{"formula": "orthorhombic GeSe", "case": "vanadium substituting for Ge", "xc": "r²SCAN+rVV10 with HSE06 band edges", "remark": "a further charge may be stable; a charge may not be stable; this method missed its lab check", "lowest stable charge [e]": -2}
{"formula": "InAl₃As₄", "sg": "P4̄3m", "case": "O interstitial, an ordered alloy", "xc": "DD-RSH-CAM", "remark": "a lower state may be missing; a further charge may be stable; this method missed its lab check", "lowest stable charge [e]": -2}
{"formula": "Al₇BN₈", "sg": "Cm", "case": "K substituting for Al, an ordered alloy, on the 4b site with 4 N neighbours at a mean 1.90 Å", "xc": "DD-RSH-CAM", "remark": "a lower state may be missing; a further charge may be stable", "lowest stable charge [e]": -2}
{"formula": "InAl₇N₈", "sg": "Cm", "case": "Au substituting for In, an ordered alloy", "xc": "DD-RSH-CAM", "lowest stable charge [e]": -2}
{"formula": "Si2CN4", "sg": "Aea2", "case": "Nb on C's site", "xc": "r²SCAN with HSE06 band edges", "remark": "the carriers may be the host's own; a charge may not be stable; this method missed its lab check", "lowest stable charge [e]": -3}
{"formula": "GaAlSb₂", "sg": "P4̄m2", "case": "Ru substituting for Al, an ordered alloy", "xc": "DD-RSH-CAM", "remark": "a charge may not be stable", "lowest stable charge [e]": -2}
{"formula": "HfZrO4", "sg": "Cmmm", "case": "Pt on Zr's site", "xc": "HSE06", "lowest stable charge [e]": -4}
{"formula": "YAG (Y3Al5O12)", "sg": "Ia-3d", "case": "interstitial Au", "xc": "DD-RSH-CAM", "remark": "a lower state may be missing; a further charge may be stable; this method missed its lab check", "lowest stable charge [e]": -1}
{"formula": "ordered inverse spinel Zn₂SnO₄", "sg": "P4₁22", "case": "Pt substituting for Sn", "xc": "HSE06", "lowest stable charge [e]": 0.00}
{"formula": "MgAl2O4 spinel", "sg": "Fd-3m", "case": "interstitial Pd", "xc": "DD-RSH-CAM", "remark": "a further charge may be stable; a lower state may be missing; this method missed its lab check", "lowest stable charge [e]": -2}
{"formula": "Mg₃CdTe₄", "sg": "P4̄3m", "case": "Si interstitial, an ordered alloy", "xc": "HSE06", "remark": "a lower state may be missing; a charge may not be stable; a further charge may be stable; this method missed its lab check", "lowest stable charge [e]": -2}
{"formula": "MgZnSe₂", "sg": "P4̄m2", "case": "P substituting for Se, an ordered alloy", "xc": "r²SCAN+rVV10 with HSE06 band edges", "remark": "a further charge may be stable; this method missed its lab check", "lowest stable charge [e]": -1}
{"formula": "ZrSiO4", "sg": "I41/amd", "case": "Be on Zr's site", "xc": "HSE06", "lowest stable charge [e]": -2}
{"formula": "MgZnO₂", "sg": "Pmc2₁", "case": "Re substituting for Zn, an ordered alloy", "xc": "DD-RSH-CAM", "remark": "a charge may not be stable", "lowest stable charge [e]": -1}
{"formula": "HfSiO₄", "sg": "I4₁/amd", "case": "vanadium substituting for Hf", "xc": "DD-RSH-CAM", "remark": "a charge may not be stable; the carriers may be the host's own; this method missed its lab check", "lowest stable charge [e]": -3}
{"formula": "bixbyite Y₂O₃", "case": "Au substituting for Y, on the 24d site with 6 O neighbours at a mean 2.28 Å", "xc": "r²SCAN with HSE06 band edges", "remark": "the carriers may be the host's own; a charge may not be stable; a further charge may be stable", "lowest stable charge [e]": -4}